First-principles data

Li/Nb co-doped zinc-blende GaN (4.17% Li and 4.17% Nb, as fractions of cation sites) (fully relaxed, single Ga44Li2Nb2N48 SQS) was studied in DFT-PBEsol (remark: the same calculation in HSE06 missed its lab check), where its calculated band gap (counting any defect levels) equals 0.53 eV.
Within HSE06 on r2SCAN+rVV10 geometries, Si,Ce-codoped polar orthorhombic ZrO2 (Pca2₁) with 3.12% Si and 3.12% Ce on the cation sites (zero pressure, single Zr30SiCeO64 SQS realization, lowest switching path found with all atoms free to move independently, 32 f.u.) is found to have a calculated band gap (at the transition state) of 4.03 eV.
P42/nmc-phase HfO2 whose cation sites are 6.25% Tm and whose O sites are 1.56% vacant, the vacancies compensating the dopant (fully relaxed, single Hf30Tm2O63 SQS) was studied in DFT-HSE06 (remark: not checked against measurements; the tetragonal cell is distorted, and is tetragonal only on average; 4f levels left out), where its calculated band gap (counting any defect levels) equals 6.04 eV.
Within HSE06 on r2SCAN+rVV10 geometries, tetragonal (P42/nmc) ZrO2 with N on 1.56% of the anion sites and H on 1.56% of the anion sites (stress-free, Zr32O62NH cell) (remark: not checked against measurements) is found to have a calculated band gap (counting any defect levels) of 5.07 eV.
Mg,Mo-codoped polar orthorhombic HfO2 (Pca2₁) with 3.12% Mg and 3.12% Mo on the cation sites (fully relaxed, single Hf30MgMoO64 SQS) was studied in DFT-r2SCAN (remark: not checked against measurements), where its calculated band gap (counting any defect levels) equals 2.01 eV.
bilayer GaSe-type In2SSe, AbbA CbbC stacking, top layer flipped relative to the bottom one so that Se faces Se, top layer Se-In-In-S from the bottom (sites labeled bottom to top, uppercase for anions and lowercase for cations) was studied in HSE06 on r2SCAN+rVV10 geometries (remark: not checked against measurements), where its calculated band gap equals 2.02 eV.
wurtzite GaN with Ca on 16.7% of the cation sites and Ti on 16.7% of the cation sites ((0001) film at +2% biaxial strain, one quasi-random Ga32Ca8Ti8N48 cell, uniform polarization reversal through the layered hexagonal structure) was studied in HSE06 on r2SCAN+rVV10 geometries, where its calculated band gap (at the transition state) equals 2.07 eV.
wurtzite Zn0.67Mg0.33O with Sc on 8.33% of the cation sites and compensating vacancies on 4.17% of the cation sites (stress-free, one quasi-random Zn26Mg16Sc4O48 cell, uniform polarization reversal through the layered hexagonal structure) was studied in HSE06 on r2SCAN+rVV10 geometries, where its calculated band gap (at the transition state) equals 3.22 eV.
Within DFT-PBEsol, HfO2, tetragonal, S.G. P42/nmc, cation sites 6.25% Sc and 6.25% P (fully relaxed, single Hf28Sc2P2O64 SQS) (remark: not checked against measurements; the tetragonal cell is distorted, and is tetragonal only on average) is found to have a calculated band gap (counting any defect levels) of 4.35 eV.
Hf0.5Zr0.5O2 (polar orthorhombic, Pca2_1) co-doped with La on 3.12% and Gd on 3.12% of cation sites, with charge-compensating vacancies on 1.56% of the O sublattice (0 GPa, one Hf15Zr15LaGdO63 quasirandom supercell, spatially uniform +P to −P switching, cross-plane oxygen motion through Pbcm) was studied in HSE06 on r2SCAN+rVV10 geometries (remark: 4f levels left out), where its calculated band gap (at the transition state) equals 4.91 eV.
Ba-doped polar orthorhombic Hf0.5Zr0.5O2 (Pca2₁) with Ba on 6.25% of cation sites and charge-compensating vacancies on 3.12% of O sites ((001) film, 0% biaxial strain, one Hf15Zr15Ba2O62 SQS) was studied in HSE06 on r2SCAN+rVV10 geometries (remark: not checked against measurements), where its calculated band gap (counting any defect levels) equals 5.32 eV.
layered hexagonal (held flat) AlN with B on 8.33% of the cation sites and Gd on 8.33% of the cation sites (stress-free, one quasi-random Al40B4Gd4N48 cell) was studied in HSE06 on r2SCAN+rVV10 geometries (remark: this method missed its lab check; 4f levels left out), where its calculated band gap (counting any defect levels) equals 3.71 eV.